Computed values

- ordered Ga₀.₅Al₀.₅BSb₂ in Pmm2, +3% biaxial strain in the (001) plane: optPBE-vdW volume 25.2 Å³ per atom
- delafossite PdCoO₂ in R-3m: PBEsol volume 10.1 Å³ per atom